DFT results

## amorphous Si3N4 with surface densities of 4.3 NH2 and 4.3 NH per nm², MoO2Cl2 adsorbed on a full inhibitor layer of pinacolborane (bound by HBpin + H* → BC6H12O2* + H2; 1.7 per nm²), less one molecule per cell,, surface cell area 1.16 nm², p = 10 Pa
transition-state theory on rev-vdW-DF2//r²SCAN+rVV10 results
remark: not checked against measurements; one patch of a glass that a learned potential made; the slab has a lower form; with estimated vibrations
log10 of the equilibrium fractional coverage by the intact molecule at 400 °C, ignoring reactions: -3.5

## amorphous SiO2 with 4.1 OH per nm², benzenethiol adsorbed, 1.45 nm² cell, gas at 10 Pa
transition-state theory on ωB97M-V//r²SCAN+rVV10 results
remark: not checked against measurements; one patch of a glass that a learned potential made; the slab has a lower form
log10 of the equilibrium fractional coverage by the intact molecule at 250 °C, ignoring reactions: -4.7

## clean W(110), Si2Cl6 adsorbed on a full inhibitor layer of (dimethylamino)trimethylsilane (bound by SiMe3(NMe2) → SiC5H14N* + ½ H2; 2.0 per nm²), less one molecule per cell,, surface cell area 1.48 nm², p = 10 Pa
transition-state theory on r²SCAN+rVV10 results
remark: not checked against measurements; with estimated vibrations
log10 of the equilibrium fractional coverage by the intact molecule at 400 °C, ignoring reactions: -7.1

## bare Ru(0001), HfI4 adsorbed on a full inhibitor layer of ethanol (bound by EtOH → C2H5O* + ½ H2; 5.7 per nm²), less one molecule per cell,, 1.57 nm² cell, gas at 10 Pa
transition-state theory on rev-vdW-DF2//r²SCAN+rVV10 results
remark: not checked against measurements; it binds more strongly between the inhibitors; with estimated vibrations
log10 of the equilibrium fractional coverage by the intact molecule at 250 °C, ignoring reactions: -10.9

## clean Cu(111), MoO2Cl2 adsorbed on a full inhibitor layer of butylphosphonic acid (bound by BuPO3H2 → PC4H10O3* + ½ H2; 5.4 per nm²), less one molecule per cell,, surface cell area 1.48 nm², p = 10 Pa
transition-state theory on r²SCAN+rVV10 results
remark: not checked against measurements; the reference layer relaxed to a lower form; with estimated vibrations
log10 of the equilibrium fractional coverage by the intact molecule at 400 °C, ignoring reactions: -9.3

## amorphous Al2O3 with 7.2 OH/nm², benzoic acid adsorbed, surface cell area 1.11 nm², p = 10 Pa
transition-state theory on optB88-vdW//r²SCAN+rVV10 results
remark: not checked against measurements; includes a surface proton's move; one patch of a glass that a learned potential made; the slab has a lower form
log10 of the equilibrium fractional coverage by the intact molecule at 250 °C, ignoring reactions: -0.1